## C14H11N2O11Tb (P-1, No. 2)
r2SCAN+rVV10 results
nearest-neighbour H–O distance: 0.97 Å
nearest-neighbour H–C distance: 1.08 Å
nearest-neighbour C–O distance: 1.22 Å
nearest-neighbour N–C distance: 1.33 Å
smallest carbon–carbon separation d_min: 1.38 Å
nearest-neighbour Tb–O distance: 2.35 Å

## In2IrMg (Cmcm, No. 63)
r2SCAN results
nearest-neighbour Ir–In distance: 2.73 Å
nearest-neighbour Mg–Ir distance: 2.83 Å

## Y2RuPt3Al4 (P-4m2)
r2SCAN results
nearest-neighbour Pt–Al distance: 2.44 Å
nearest-neighbour Ru–Al distance: 2.46 Å
nearest-neighbour Y–Ru distance: 3.18 Å

## Zn3FrF9 (P6/mmm, No. 191)
r2SCAN results
nearest-neighbour Zn–F distance: 1.94 Å
nearest-neighbour Fr–F distance: 3.28 Å

## Cu2Sr2TeO6Br2 (P2_1/c, No. 14)
r2SCAN results
nearest-neighbour Te–O distance: 1.92 Å
nearest-neighbour Cu–O distance: 1.93 Å
nearest-neighbour Sr–O distance: 2.48 Å
nearest-neighbour Cu–Br distance: 3.00 Å

## KRbSeO3 (P-3m1, No. 164)
r2SCAN results
nearest-neighbour Se–O distance: 1.70 Å
nearest-neighbour K–O distance: 2.64 Å
nearest-neighbour Rb–O distance: 3.16 Å

## Sc3CoRh2 (P-3m1)
r2SCAN results
nearest-neighbour Sc–Co distance: 2.74 Å
nearest-neighbour Sc–Rh distance: 2.74 Å

## Pu2MgCs2S6 (C2/m, No. 12)
r2SCAN+rVV10 results
nearest-neighbour Mg–S distance: 2.66 Å
nearest-neighbour Pu–S distance: 2.69 Å
nearest-neighbour Cs–S distance: 3.47 Å

## SnPa2CoO8 (Cmmm, No. 65)
r2SCAN+U results
nearest-neighbour Co–O distance: 2.03 Å
nearest-neighbour Sn–O distance: 2.04 Å
nearest-neighbour Pa–O distance: 2.12 Å

## La6Ge2Te3Se (C2/m, No. 12)
r2SCAN+rVV10 results
nearest-neighbour La–Ge distance: 2.99 Å
nearest-neighbour La–Se distance: 3.10 Å
nearest-neighbour La–Te distance: 3.25 Å

## SiO2 (Pmma)
r2SCAN results
nearest-neighbour Si–O distance: 1.60 Å

## Mn4VSc (R3m, No. 160)
r2SCAN results
smallest manganese–manganese separation d_min: 2.48 Å
nearest-neighbour Sc–Mn distance: 2.85 Å
nearest-neighbour V–Mn distance: 2.94 Å

## Zn3Ag2 (R-3m, No. 166)
r2SCAN results
smallest zinc–zinc separation d_min: 2.68 Å
nearest-neighbour Ag–Zn distance: 2.77 Å

## RaBrF (P4/nmm, No. 129)
r2SCAN+rVV10 results
nearest-neighbour Ra–F distance: 2.73 Å
nearest-neighbour Ra–Br distance: 3.46 Å

## BiBrCl2 (Cm, No. 8)
r2SCAN+rVV10 results
nearest-neighbour Bi–Cl distance: 2.73 Å
nearest-neighbour Bi–Br distance: 2.86 Å

## CrYSe3 (Pnma, No. 62)
r2SCAN results
nearest-neighbour Cr–Se distance: 2.49 Å
nearest-neighbour Y–Se distance: 2.91 Å

## VCrO4 (P2/c, No. 13)
r2SCAN+U results
nearest-neighbour V–O distance: 1.77 Å
nearest-neighbour Cr–O distance: 1.96 Å

## Yb3Si5 (P-62m)
r2SCAN results
smallest silicon–silicon separation d_min: 2.38 Å
nearest-neighbour Yb–Si distance: 2.98 Å

## Au4Pd4Sc (I4/mmm, No. 139)
r2SCAN results
nearest-neighbour Sc–Pd distance: 2.80 Å
nearest-neighbour Pd–Au distance: 2.81 Å

## V4CoS8 (P6_3/mmc, No. 194)
r2SCAN results
nearest-neighbour V–S distance: 2.33 Å
nearest-neighbour Co–S distance: 2.38 Å

## ThLiCsSe3 (Cmcm, No. 63)
r2SCAN+rVV10 results
nearest-neighbour Li–Se distance: 2.54 Å
nearest-neighbour Th–Se distance: 2.91 Å
nearest-neighbour Cs–Se distance: 3.63 Å

## AlMg2Sc3 (P-3m1, No. 164)
r2SCAN results
nearest-neighbour Sc–Al distance: 3.02 Å
nearest-neighbour Sc–Mg distance: 3.02 Å

## CsCdInI4 (P21/m)
r2SCAN+rVV10 results
nearest-neighbour Cd–I distance: 2.76 Å
nearest-neighbour In–I distance: 3.33 Å
nearest-neighbour Cs–I distance: 3.77 Å

## Al11PdY (C2/m, No. 12)
r2SCAN results
smallest aluminum–aluminum separation d_min: 2.59 Å
nearest-neighbour Pd–Al distance: 2.59 Å
nearest-neighbour Y–Al distance: 3.27 Å

## Ce4CI2Br3 (C2/m, No. 12)
r2SCAN+U results
nearest-neighbour Ce–C distance: 2.56 Å
nearest-neighbour Ce–Br distance: 3.01 Å
nearest-neighbour Ce–I distance: 3.24 Å

## InY3Te (P2_1/m, No. 11)
r2SCAN+rVV10 results
nearest-neighbour Y–In distance: 3.07 Å
nearest-neighbour Y–Te distance: 3.10 Å

## CeRbSe2 (P6_3/mmc, No. 194)
r2SCAN+rVV10 results
nearest-neighbour Ce–Se distance: 3.00 Å
nearest-neighbour Rb–Se distance: 3.45 Å

## LaCa12Sr3 (P4/mmm, No. 123)
r2SCAN results
smallest calcium–calcium separation d_min: 3.88 Å
nearest-neighbour Ca–La distance: 3.88 Å
nearest-neighbour Sr–Ca distance: 4.02 Å

## In2RhMg2 (I4_1/amd, No. 141)
r2SCAN results
nearest-neighbour Mg–Rh distance: 2.67 Å
nearest-neighbour Rh–In distance: 2.73 Å

## AlInMg2 (Pmmm, No. 47)
r2SCAN results
smallest magnesium–magnesium separation d_min: 2.97 Å
nearest-neighbour Mg–Al distance: 3.04 Å
nearest-neighbour In–Al distance: 3.10 Å

## HgMnI3 (P-1)
r2SCAN+U+rVV10 results
smallest mercury–mercury separation d_min: 2.61 Å
nearest-neighbour Mn–I distance: 2.67 Å

## Sn6PtBa2 (P-3m1, No. 164)
r2SCAN results
nearest-neighbour Pt–Sn distance: 2.74 Å
nearest-neighbour Ba–Sn distance: 3.61 Å